Computed values

formula & system & theory & remark & result \\
\hline
the 180° domain wall on (100) in polar orthorhombic (Pca21) ZrO2 & with the tetragonal pattern kept and the polar layers in register, strained across the polar axis by 0% along a and -3% along b & r2SCAN+rVV10 & not checked against measurements & wall energy 307.2 mJ/m²; barrier for the whole wall to move one step (with oxygen staying in its cation tetrahedron) 66.9 mJ/m²; field that removes the barrier for the whole wall to move at 0 K (with oxygen staying in its cation tetrahedron) 5.7 MV/cm; change in polarization across the wall (with oxygen staying in its cation tetrahedron) 120.8 μC/cm²; expansion across the wall 1 pm \\
180° polarization domain wall on the (010) plane of orthorhombic HfO$_2$ (space group No. 29, Pca2_1) & no reversal of the tetragonal pattern, no shift of the polar layers, a strained -3% and b strained 0% in the plane normal to the polar axis & r2SCAN & not checked against measurements & wall energy 438.2 mJ/m²; barrier for the whole wall to move one step (with oxygen staying in its cation tetrahedron) 38.7 mJ/m²; change in polarization across the wall (with oxygen staying in its cation tetrahedron) 113.8 μC/cm² \\